Mo4 Ta1 Zr1 [F-43m] (on the lattice of HfZrMo4) was studied in HSE06 hybrid DFT, where its calculated electronic band gap equals 0.00 eV.

Within GW (G0W0@HSE06), BaTa2As2O11 [R-3m] (+1.2% biaxial strain in the (11-20) plane) is found to have a calculated electronic band gap of 5.14 eV.